| crystal | symmetry | case | functional | calculated electronic band gap [eV] |
|---|---|---|---|---|
| tetragonal Nb$_2$Pd | I4/mcm, no. 140 | under biaxial strain of -1.6% in the (001) plane | HSE06 | 0.00 |